Calculated properties

Task: estimate the r2SCAN meta-GGA result for Li2AgF6 (P42/mnm).
Answer: bulk modulus 50 GPa